Calculated properties

ordered PtSe0.5S0.5 (space group Fmmm), under uniaxial strain of -0.75% in the [100] direction by HSE06 hybrid DFT → calculated direct gap Eg,dir 1.462 eV, strain energy 0.525 meV atom⁻¹, longitudinal stress in uniaxial tension (+) or compression (−) -1.116 GPa
Rb3BrI2 (space group P-3m1) by PBEsol+D3(BJ) → electron effective mass m* 0.33 m_e
AlBN2 (space group Cm), +0.5% biaxial strain in the (100) plane by HSE06+BSE → binding energy Eb of the lowest-energy direct exciton 0.383 eV, photon energy of the first optically allowed exciton resonance 4.348 eV, n at 589 nm including e–h interaction 2.332
KMgCuSe2 (space group P2/c) by r2SCAN meta-GGA → electron effective mass m* 0.37 m_e
NbCoNiAl (space group F-43m), under uniaxial strain of -1% in the [111] direction by HSE06 hybrid DFT → calculated band gap 0.00 eV
Bi4TeSe5 (space group Cm) by r2SCAN+D3(BJ) → hole effective mass (harmonic mean over directions) 0.255 m_e, highest phonon frequency at q = 0 for the cell used in the calculation 177.2 1/cm, energy of mixing ΔE_mix (reference states: Bi2Te3 and Bi2Se3, both in space group R-3m) -1.764 meV atom⁻¹
hafnium dioxide (HfO2) (space group Pmn21), strained +3.38% in shear between [100] and [010] by DFT-LDA → strain energy 3.963 meV atom⁻¹, τ_shear 3.479 GPa
SiSb2S4 (space group R-3m) by r2SCAN+rVV10 → volume 22.3 Å^3/atom
Ga6Se5S (space group P3m1), under uniaxial strain of +0.8% in the [1-100] direction by M11 → calculated direct gap Eg,dir 6.137 eV
ScAsS3Se (space group P1) by DFT (PBEsol) (remark: without LO-TO splitting) → highest optical phonon frequency at Γ 429 1/cm
ordered InP0.8Sb0.2 (space group Imm2) by PET-OMAD-S (machine-learned potential) → Debye characteristic temperature from elastic data 254.9 K
normal spinel magnesium aluminium oxide, (110) in-plane biaxial strain of -3% by DFT (PBEsol) → lowest Γ-point phonon frequency excluding acoustic modes (imaginary reported as negative) 244.0 1/cm, direction-averaged lattice contribution to the thermal conductivity at room temperature 40.90 W/m·K, orientation-averaged phonon thermal conductivity at room temperature for isotopically pure material 41.44 W/m·K; vs observed: unstrained MgAl2O4 (spinel, Fd-3m): thermal conductivity 0.15 W/(cm K), or 15 W/(m K) (single crystal, 298 K)